At the DFT-r2SCAN level, Fe4Ru3Pd (P-6m2) shows a maximum local magnetic moment of 2.98 μ_B, a saturation magnetization of 0.00 T, an absolute DOS spin polarization at E_F of 0.00 % and a ferromagnetic stabilization energy relative to the lowest competing magnetic order of -172 meV per magnetic atom.